Simulation summary

With r²SCAN, we obtain for palladium at the magnesium position (Pd$_{\mathrm{Mg}}$) in ordered Mg$_{0.125}$Zn$_{0.875}$Se (space group F$\bar{4}$3m, no. 216) (ordered alloy) a Bader charge of the Pd atom (defect charge 0) of 0.30 e and a Bader charge of the Pd atom (defect charge -1) of 0.14 e.

Calculations on palladium at the yttrium position (Pd$_{\mathrm{Y}}$) in trigonal yttrium oxyfluoride with r²SCAN yield a Bader charge of the Pd atom (defect charge +1) of 1.46 e, a Bader charge of the Pd atom (defect charge 0) of 1.20 e, a Bader charge of the Pd atom (defect charge -1) of 0.86 e, a Bader charge of the Pd atom (defect charge -2) of 0.51 e and a Bader charge of the Pd atom (defect charge -3) of -0.03 e.

With r²SCAN+rVV10, we obtain for palladium at the magnesium position (Pd$_{\mathrm{Mg}}$) in ordered Mg$_{0.75}$Cd$_{0.25}$Te (space group P$\bar{4}$3m, no. 215) (ordered alloy) (remark: this charge state isn't settled) a Bader charge of the Pd atom (defect charge +1) of 0.05 e and a Bader charge of the Pd atom (defect charge 0) of 0.03 e.